F2Mg(121) (Pbca, No. 61) by r²SCAN → VBM depth below vacuum 8.92 eV
BaO9V4(100) (P2/c, No. 13) by r2SCAN+U → VBM depth below vacuum 3.58 eV
PbMgF6 (R-3), (01-12) surface by r2SCAN+rVV10 → VBM depth below vacuum 10.46 eV
Ni3O8SbZn2(100) (P4332, No. 212) by r²SCAN → VBM depth below vacuum 5.23 eV
MgCd4Te5 (P3m1), (11-20) surface by r2SCAN+rVV10 → VBM depth below vacuum 5.66 eV
Bi2MgO6(213) (P42/mnm, No. 136) by r²SCAN → VBM depth below vacuum 6.30 eV
KCd4As3 (R-3m), (10-14) surface by r²SCAN → VBM depth below vacuum 3.88 eV
GaMoO4(100) (I41md, No. 109) by r2SCAN+U+rVV10 → VBM depth below vacuum 6.11 eV
Sr2Cr2F10·H2O (Cmce), (001) surface by r2SCAN+U → VBM depth below vacuum 6.76 eV
NbS3-I (P-1), (001) surface by r2SCAN+rVV10 → VBM depth below vacuum 5.08 eV
O6P4(310) (I-43m, No. 217) by r2SCAN+rVV10 → VBM depth below vacuum 6.76 eV
rhombohedral FLaO(0001) (R-3m, No. 166) by r²SCAN → VBM depth below vacuum 6.01 eV
BiCu3S3(011) (P212121, No. 19) by r2SCAN+rVV10 → VBM depth below vacuum 5.19 eV; vs measured: BiCu3S3 (P212121): ionisation energy = 4.98 eV (XPS)
MgN2Ti(0001) (R-3m, No. 166) by r²SCAN → VBM depth below vacuum 2.38 eV
Sr3Cu2Sc2O5S2 (I4/mmm), (001) surface by r²SCAN → VBM depth below vacuum 5.20 eV
Ag2HgSI2 (Cmc21), (310) surface by r2SCAN+rVV10 → VBM depth below vacuum 6.15 eV